Within HSE06 + SOC, the junction between zinc oxide and Mg0.3125Cd0.0625Zn0.625O, pseudomorphic on ZnO(0001) is found to have an electron barrier from the first layer into the second of 0.280 eV, a calculated first layer's gap of 2.47 eV and a calculated second layer's gap of 2.89 eV. Within HSE06 + SOC, the junction between magnesium selenide and magnesium sulfide, pseudomorphic on MgS0.375Se0.625(001) is found to have an electron barrier from the first layer into the second of 0.150 eV, a hole barrier from the first layer into the second of 0.646 eV, a calculated first layer's gap of 3.54 eV and a calculated second layer's gap of 4.33 eV. Within a dielectric-dependent hybrid + SOC, PbHfO3/Sr0.5Pb0.5HfO3 on LaInO3(001) (remark: this method failed a lab check: barrier for electrons) is found to have an electron barrier from the first layer into the second of 0.951 eV. the junction between Si1−xGex (x = 0.5) and silicon, pseudomorphic on Ge(001) was studied in HSE06 + SOC, where its electron barrier from the first layer into the second equals -0.435 eV, its hole barrier from the first layer into the second equals 0.236 eV, its calculated first layer's gap equals 0.668 eV and its calculated second layer's gap equals 0.469 eV. When the interface of Si with Si0.5Ge0.5 is measured, the conduction band offset is 185 meV (Si0.5Ge0.5's edge is the higher, film, 298 K, strain-symmetrized superlattice, I-V transport) and the valence band offset is 0.36 eV (Si0.5Ge0.5's edge is the higher, film, strained, on unstrained Si (y = 0), error 60 meV, in situ x-ray photoemission). the junction between magnesium sulfide and AlxGa1−xAs (x = 0.6875), pseudomorphic on Ge(110) was studied in HSE06 + SOC (remark: this method failed a lab check: barrier for electrons), where its electron barrier from the first layer into the second equals -0.0965 eV. Within HSE06 + SOC, the junction between magnesium selenide and magnesium sulfide, pseudomorphic on Zn0.5Mg0.5Se(001) is found to have an electron barrier from the first layer into the second of 0.130 eV, a hole barrier from the first layer into the second of 0.689 eV, a calculated first layer's gap of 3.54 eV and a calculated second layer's gap of 4.36 eV. the junction between magnesium sulfide and ZnxCd1−xS (x = 0.375), pseudomorphic on GaAs(110) was studied in HSE06 + SOC, where its electron barrier from the first layer into the second equals -1.12 eV, its hole barrier from the first layer into the second equals -0.968 eV, its calculated first layer's gap equals 4.53 eV and its calculated second layer's gap equals 2.44 eV. Ge0.9375Sn0.0625/In0.125Ga0.875As on GaAs(110) was studied in HSE06 + SOC (remark: this method failed a lab check: barrier for electrons), where its electron barrier from the first layer into the second equals -0.0136 eV. the junction between Si1−xGex (x = 0.5) and Si1−xGex (x = 0.875), pseudomorphic on Si0.5Ge0.5(001) was studied in HSE06 + SOC, where its electron barrier from the first layer into the second equals 0.204 eV, its hole barrier from the first layer into the second equals -0.395 eV, its calculated first layer's gap equals 0.968 eV and its calculated second layer's gap equals 0.777 eV. CdS/Hg0.6875Cd0.3125S on CdS(001) was studied in HSE06 + SOC, where its electron barrier from the first layer into the second equals -0.806 eV, its hole barrier from the first layer into the second equals -0.495 eV, its calculated first layer's gap equals 2.11 eV and its calculated second layer's gap equals 0.808 eV. Within HSE06 + SOC, the junction between AlxGa1−xN (x = 0.25) and AlxGa1−xN (x = 0.0625), pseudomorphic on GaN(0001) is found to have an electron barrier from the first layer into the second of -0.209 eV, a calculated first layer's gap of 3.68 eV and a calculated second layer's gap of 3.35 eV. the junction between ZnxCd1−xSe (x = 0.5625) and Zn0.9375Mg0.0625S0.1875Se0.8125, pseudomorphic on GaAs(001) was studied in HSE06 + SOC, where its electron barrier from the first layer into the second equals 0.467 eV, its hole barrier from the first layer into the second equals 0.239 eV, its calculated first layer's gap equals 1.76 eV and its calculated second layer's gap equals 2.47 eV. Within HSE06 + SOC, the junction between CdS1−xSex (x = 0.8125) and In0.6875Ga0.3125P0.5Sb0.5, pseudomorphic on GaSb(110) (remark: this method failed a lab check: barrier for electrons) is found to have an electron barrier from the first layer into the second of 0.224 eV. Within a dielectric-dependent hybrid + SOC, the junction between SrxCa1−xSnO3 (x = 0.5) and strontium zirconate, pseudomorphic on NdScO3(001) (remark: this method failed a lab check: barrier for electrons) is found to have an electron barrier from the first layer into the second of 1.51 eV. Within HSE06 + SOC, the junction between AlxGa1−xP (x = 0.6875) and InxAl1−xP (x = 0.0625), pseudomorphic on Al0.125Ga0.875P(001) is found to have an electron barrier from the first layer into the second of -0.160 eV, a hole barrier from the first layer into the second of 0.107 eV, a calculated first layer's gap of 2.21 eV and a calculated second layer's gap of 2.16 eV. Within HSE06 + SOC, the junction between gallium arsenide and In0.375Al0.625As0.25P0.75, pseudomorphic on In0.375Al0.625As0.25P0.75(001) is found to have an electron barrier from the first layer into the second of 0.151 eV, a hole barrier from the first layer into the second of 0.670 eV, a calculated first layer's gap of 1.25 eV and a calculated second layer's gap of 2.08 eV.